First-principles data

Ni2IrTe6 in C2/m, 193Ir Mössbauer spectrum
functional: r2SCAN+rVV10
quadrupole splitting ΔE_Q of Ir: 1.66 mm/s
V_zz at the Ir nucleus: 10.6 ×10²¹ V/m²
quadrupole asymmetry parameter for iridium: 0.36

monoclinic Cs2VTe2Se in C2/m
functional: r²SCAN
mean spins by Hirshfeld partitioning (V): 0.57 μB

MgFe2B6 in Immm
functional: r2SCAN + spin-orbit coupling
MCA constant: 0.039 MJ/m³
E_MAE: 0.0093 meV per magnetic atom

orthorhombic Ni3AuN in Cmmm, 197Au Mössbauer spectrum
functional: r²SCAN
quadrupole splitting ΔE_Q of Au: 0.09 mm/s
V_zz at the Au nucleus: 0.84 ×10²¹ V/m²
quadrupole asymmetry parameter for gold: 0.22

tetragonal ScIrPtIn in I-4m2
functional: r²SCAN
magnitude of the Ir quadrupole coupling constant: 151 MHz
frequency of the uppermost Ir NQR line: 75.5 MHz
V_zz at the Pt nucleus: 12.1 ×10²¹ V/m²
quadrupole asymmetry parameter for platinum: 0.00

double perovskite Sr2CuOsO6
functional: r²SCAN
spin-wave stiffness: 632 meV Å²
micromagnetic exchange constant: 2.1 pJ/m

tetragonal PtAg4Zn5 in P4/mmm
functional: r²SCAN
V_zz at the Pt nucleus: 10.6 ×10²¹ V/m²
quadrupole asymmetry parameter for platinum: 0.00

orthorhombic TlPbI3 in Cmcm
functional: HSE06 + spin-orbit coupling
undoped conductivity σ divided by scattering time τ at 900 K: 2.7e-05 ×10¹⁸ per Ω m s

Hf5FeCo4 in P4/mmm
functional: r2SCAN + spin-orbit coupling
MCA constant: -0.14 MJ/m³
E_MAE: -0.028 meV per magnetic atom

monoclinic PdAuTe4 in C2/m
functional: r2SCAN+rVV10
V_zz at the Au nucleus: -13.4 ×10²¹ V/m²
quadrupole asymmetry parameter for gold: 0.15

trigonal FeInIrO6 in P-31c
functional: r2SCAN+U
V_zz at the Ir nucleus: 2.74 ×10²¹ V/m²
quadrupole asymmetry parameter for iridium: 0.17
magnitude of the Ir quadrupole coupling constant: 54.1 MHz
frequency of the uppermost Ir NQR line: 27.2 MHz

tetragonal Mn2Pt9Sn in P4/mmm
functional: r2SCAN + spin-orbit coupling
MCA constant: 1.47 MJ/m³
E_MAE: 0.85 meV per magnetic atom
μ₀H_K: 6.1 T
magnetic hardness parameter κ: 2.25
upper bound on (BH)_max: 72 kJ/m³

triclinic Ca5Ge3O11 in P-1, Cl(O), site 2i at 0.29 0.99 0.1, in the growth that favours it most
functional: r2SCAN with HSE06 band edges
remark: further charges may be stable
energy of defect formation with the Fermi level at the gap centre: 0.74 eV

tetragonal EuOsIrSi2 in I-4m2
functional: r²SCAN
magnitude of the Os quadrupole coupling constant: 224 MHz
frequency of the uppermost Os NQR line: 112 MHz
V_zz at the Ir nucleus: 15.2 ×10²¹ V/m²
quadrupole asymmetry parameter for iridium: 0.00
magnitude of the Ir quadrupole coupling constant: 301 MHz
frequency of the uppermost Ir NQR line: 150 MHz

triclinic C12H13Cl3N4O in P-1
functional: r2SCAN+rVV10 shifted to the HSE06 gap
V_d: 5.3

RbBaMoF6 in P-31c
functional: r2SCAN + spin-orbit coupling
MCA constant: 0.91 MJ/m³
E_MAE: 0.98 meV per magnetic atom
μ₀H_K: 11 T
magnetic hardness parameter κ: 5.25
upper bound on (BH)_max: 8 kJ/m³

rutile TiO2, Ru(Ti)
functional: r2SCAN with HSE06 band edges
ZPL for capture of a valence-band hole (initial charge state 0): 1.72 eV
structural relaxation energy after a defect of charge 0 captures a hole: 0.81 eV
average phonon energy for hole capture in charge state 0: 73 meV
lower-bound Huang-Rhys factor for capture of a hole by the defect with charge 0: 11.1
classical activation energy for non-radiative capture of a hole by the defect with charge 0: 0.25 eV
luminescence peak if a centre of charge 0 captures a hole radiatively: 0.91 eV

tetragonal Rh2VSi in I4/mmm
functional: r2SCAN + spin-orbit coupling
MCA constant: -0.064 MJ/m³
E_MAE: -0.021 meV per magnetic atom

orthorhombic AuGeS in Pmn21
functional: r²SCAN
V_zz at the Au nucleus: -8.66 ×10²¹ V/m²
quadrupole asymmetry parameter for gold: 0.25
magnitude of the Au quadrupole coupling constant: 115 MHz
frequency of the uppermost Au NQR line: 57.9 MHz

orthorhombic Sr2Fe2O5 in Fmmm
functional: r2SCAN + spin-orbit coupling
MCA constant: 0.079 MJ/m³
E_MAE: 0.030 meV per magnetic atom

trigonal BaSrZn2O2Se2 in P3m1, F(O), site 1c at 2/3 1/3 0.45, in the growth that favours it most
functional: r2SCAN with HSE06 band edges
remark: further charges may be stable
energy of defect formation with the Fermi level at the gap centre: 0.08 eV

monoclinic Ni2Rh4Pt3 in C2/m
functional: r2SCAN + spin-orbit coupling
orbital magnetic moment of nickel with spins along [1 0 −0.37]: 0.037 Bohr magnetons
m_orb(Ni) for M ∥ b: 0.043 Bohr magnetons

orthorhombic Co3Zn5 in Cmmm
functional: r2SCAN + spin-orbit coupling
MCA constant: 0.23 MJ/m³
E_MAE: 0.048 meV per magnetic atom
μ₀H_K: 1.1 T
magnetic hardness parameter κ: 0.99
upper bound on (BH)_max: 59 kJ/m³

monoclinic Y4AuTe2Se in P2/m
functional: r2SCAN+rVV10
V_zz at the Au nucleus: 26.7 ×10²¹ V/m²
quadrupole asymmetry parameter for gold: 0.93
magnitude of the Au quadrupole coupling constant: 353 MHz
frequency of the uppermost Au NQR line: 200 MHz